Calculated properties

Calculations on bismuth orthotantalate (BiTaO₄) in Pnna, no. 52 (using r2SCAN+D4 cell and atomic positions) with r2SCAN (remark: of the electrons alone, at long wavelengths) yield a refractive index n of 2.32 and a birefringence δ of 0.0677.

Experimentally, DyFeO3 (Pnma) has a size of the birefringence of 0.034 (orthorhombic perovskite, at 633 nm). With PBE, we obtain for orthorhombic dysprosium ferrite (remark: of the electrons alone, at long wavelengths) a refractive index n of 3.41 and a birefringence δ of 0.213.

Calculations on Ba₃ZnSb₂O₉ in P6₃/mmc, no. 194 with r2SCANh (remark: of the electrons alone, at long wavelengths) yield a refractive index n of 1.94 and a birefringence δ of 0.0297.

Experimentally, TlCl (Pm-3m) has a refractive index of 2.193 (single crystal). Calculations on TlCl in Pm-3m with HSE06 (remark: of the electrons alone, at long wavelengths) yield a refractive index n of 2.15 and a birefringence δ of 0.000.